Simulation summary

Compound, Space group, measured, Functional, Remark, Result
rock-salt magnesium selenide, Fm3̄m, "formation enthalpy = -272 kJ/mol (NaCl type (B1), 298 K)", r²SCAN, -, ΔHf -1.46 eV atom⁻¹
vertical MoTe₂/HfNCl heterostructure of monolayers, -, -, HSE06 with r2SCAN's spin-orbit shift, -, calculated band gap of HfNCl 3.37 eV; calculated band gap of MoTe₂ 1.37 eV
"Lu₂WO₆(001) (P2/c)/KAlF₄(001) (P4/mbm) interface, coincidence cell 2", -, -, r2SCAN+rVV10 with HSE06 band edges, -, VBO (Lu₂WO₆ relative to KAlF₄) 3.22 eV; CBO (Lu₂WO₆ relative to KAlF₄) -1.74 eV
NbSb₂(001) (C2/m)/SrMg(110) (Pm3̄m) interface, -, -, r2SCAN+rVV10, -, W_sep 2.18 J/m²; smallest cross-interface atomic separation 2.87 Å; work function difference (NbSb₂ minus SrMg) 1.74 eV
P63/mmc Ru(10-10) on I4/mcm KN3(112), -, -, r2SCAN+rVV10, -, smallest cross-interface atomic separation 2.14 Å; interface dipole Δ 2.64 eV
Si₃N₄(101̄0) (P6₃/m)/CaH₂(011) (Pnma) interface, -, -, r2SCAN+rVV10 with HSE06 band edges, -, VBO (Si₃N₄ relative to CaH₂) 0.499 eV; CBO (Si₃N₄ relative to CaH₂) 2.16 eV
"In₀.₈₁₂₅Ga₀.₁₈₇₅As₀.₃₁₂₅P₀.₆₈₇₅/In₀.₆₈₇₅Ga₀.₃₁₂₅As₀.₅P₀.₅ interface, strained to InP (001)", -, -, HSE06 + SOC, -, CBO (In₀.₆₈₇₅Ga₀.₃₁₂₅As₀.₅P₀.₅ relative to In₀.₈₁₂₅Ga₀.₁₈₇₅As₀.₃₁₂₅P₀.₆₈₇₅) -0.0497 eV; VBO (In₀.₈₁₂₅Ga₀.₁₈₇₅As₀.₃₁₂₅P₀.₆₈₇₅ relative to In₀.₆₈₇₅Ga₀.₃₁₂₅As₀.₅P₀.₅) -0.102 eV; calculated band gap of In₀.₈₁₂₅Ga₀.₁₈₇₅As₀.₃₁₂₅P₀.₆₈₇₅ 1.10 eV; calculated band gap of In₀.₆₈₇₅Ga₀.₃₁₂₅As₀.₅P₀.₅ 0.945 eV
Pnma PtSi(101) on R-3m GaGeTe(0001), -, -, r2SCAN+rVV10, -, smallest cross-interface atomic separation 2.72 Å; interface dipole Δ 0.976 eV
Ta₂O₅(100) covered by Bi(0001), -, -, r2SCAN+rVV10 with HSE06 band edges, -, φBn 0.571 eV
Sb(0001) on HfN(001) (rock salt structure), -, -, r2SCAN+rVV10, -, W_sep 1.23 J/m²; interfacial work of adhesion (bounded above by 2γ of the metal) 0.601 J/m²; Young contact angle θY 0 deg; interfacial distance 2.81 Å
tetragonal zirconia-type HfO₂(101) covered by Mo(110), -, -, r2SCAN+rVV10 with HSE06 band edges, -, φBn 2.03 eV
"Al(111) (Fm3̄m)/SrCuAs(112̄0) (P6₃/mmc) interface, coincidence cell 4", -, -, r2SCAN+rVV10, -, smallest cross-interface atomic separation 2.50 Å; interface dipole Δ 0.900 eV
I4/mmm Mn2Au(001) on Fm-3m Co2FeAl(110), -, -, r2SCAN+rVV10, -, W_sep 3.32 J/m²; smallest cross-interface atomic separation 2.27 Å; work function difference (Mn₂Au minus Co₂FeAl) -0.896 eV
LaSF(001) (P4/nmm)/AlP(110) (F4̄3m) interface, -, -, r2SCAN+rVV10 with HSE06 band edges, -, VBO (LaSF relative to AlP) -0.879 eV; CBO (LaSF relative to AlP) -0.791 eV
CsCl(110) (Pm3̄m)/PtS(101) (P4₂/mmc) interface, -, -, r2SCAN+rVV10 with HSE06 band edges, -, VBO (CsCl relative to PtS) -2.28 eV; CBO (CsCl relative to PtS) 2.74 eV
vertical MgAl₂S₄/ZrNI heterostructure of monolayers, -, -, r2SCAN+rVV10 with HSE06 band edges, -, CBO (MgAl₂S₄ relative to ZrNI) 1.28 eV
SiS₂(010) (Ibam)/ZrO₂(001) (P4₂/nmc) interface, -, -, r2SCAN+rVV10 with HSE06 band edges, -, VBO (SiS₂ relative to ZrO₂) 1.84 eV; CBO (SiS₂ relative to ZrO₂) 0.0216 eV
P212121 BaGeO3(001) on P42/mnm SnO2(101), -, -, r2SCAN+rVV10, -, W_sep 1.49 J/m²; smallest cross-interface atomic separation 2.11 Å; interface dipole Δ -2.78 eV
Bi₂O₂Se(103) (I4/mmm)/InP(110) (F4̄3m) interface, -, -, r2SCAN+rVV10, -, W_sep 0.893 J/m²; smallest cross-interface atomic separation 2.16 Å; interface dipole Δ -0.308 eV
Fm-3m Ag(111) on P21/c ZnAs2(100), -, -, r2SCAN+rVV10, this method failed a lab check: work of separation, W_sep 1.07 J/m²
CaF₂(110) covered by Al(111), -, -, r2SCAN+rVV10 with HSE06 band edges, -, φBn 2.79 eV
GaN–a-P₀.₆Al₀.₄O₂.₁ interface, -, -, r²SCAN, a learned potential made the glass, dielectric layer mass density 2.14 g/cm^3; high-frequency dielectric constant of the insulator 2.07
vertical ZrNI/MoSSe heterostructure of monolayers, -, -, r2SCAN+rVV10 with HSE06 band edges, -, CBO (ZrNI relative to MoSSe) -0.582 eV
ZnTiO₃(101̄4) covered by Ir(001), -, -, r2SCAN+rVV10, -, interfacial distance 1.52 Å
Ag(111) (Fm3̄m)/Cu₃Ge(001) (Pmmn) interface, -, -, r2SCAN+rVV10, -, W_sep 2.11 J/m²; smallest cross-interface atomic separation 2.63 Å; work function difference (Ag minus Cu₃Ge) -0.122 eV
cubic perovskite BaNpO₃, -, -, r²SCAN, -, weight gain in the first step of magnesium uptake 17.3 %
PtCoO₂(0001) (R3̄m)/LaTe(100) (Fm3̄m) interface, -, -, r2SCAN+rVV10, -, W_sep 4.12 J/m²; smallest cross-interface atomic separation 2.22 Å; work function difference (PtCoO₂ minus LaTe) 5.07 eV
P6/mmm NdGa2(10-11) on P-3m1 Cs2PtC2(10-10), -, -, r2SCAN+rVV10 with HSE06 band edges, this method failed a lab check: a barrier's change between two metals on one substrate; 4f levels left out, φBn 1.36 eV; φBp 0.157 eV
TlBiS₂(0001) (R3̄m)/Cs₂S(101) (Pnma) interface, -, -, r2SCAN+rVV10 with HSE06 band edges, -, VBO (TlBiS₂ relative to Cs₂S) 0.350 eV; CBO (TlBiS₂ relative to Cs₂S) -2.47 eV
Pa-3 RuSe2(100) on Fd-3m ZnCr2O4(100), -, -, r2SCAN+rVV10, -, smallest cross-interface atomic separation 2.07 Å; interface dipole Δ -1.23 eV
"GaN/Ga0.9375In0.0625N interface, strained to Ga0.9375In0.0625N (101̄0)", -, -, HSE06 + SOC, -, CBO (Ga0.9375In0.0625N relative to GaN) -0.150 eV; calculated band gap of GaN 3.10 eV; calculated band gap of Ga0.9375In0.0625N 2.94 eV
In₂Ge₂O₇(010) (C2/m)/Se(101̄0) (P3₁21) interface, -, -, r2SCAN+rVV10 with HSE06 band edges, -, VBO (In₂Ge₂O₇ relative to Se) -1.91 eV; CBO (In₂Ge₂O₇ relative to Se) 0.394 eV